DFT results

Compound; Space group; Method; Local orbital moment on the most magnetic species [μB]
L12 PtNi3; Pm-3m; LDA; 0.011